Calculated properties

crystal; functional; remark; n-type SBH [eV]; p-type SBH [eV]
ScPd3 on InAlP2(001); r2SCAN with HSE06 band edges; this method failed its lab check; 0.72; 1.51